Calculated properties

When an N vacancy near the interface of h-BN on monolayer WSe2 (5.1 Å into the h-BN from interface 1, at a site bonded to 3 B) is calculated with r2SCAN+rVV10 (remark: one site in one model; shallow levels aren't counted; includes a wider rearrangement of the stack), the stable charge state across the band gap of monolayer WSe2 is 1 e.